We ran HSE06 on Ba4Sr2Sn3Tc3O18 (space group No. 127) and found that its largest atomic magnetic moment is 1.64 μ_B, its saturation magnetic polarisation Js is 0.00 T and its ferromagnetic stabilization energy relative to the lowest competing magnetic order is -330 meV per magnetic atom.
When the iron zirconium oxide Fe2ZrO5 (space group No. 15) is calculated with r²SCAN, the largest atomic magnetic moment is 3.71 μ_B, the saturation magnetic polarisation Js is 0.00 T and the ferromagnetic stabilization energy relative to the lowest competing magnetic order is -241 meV per magnetic atom.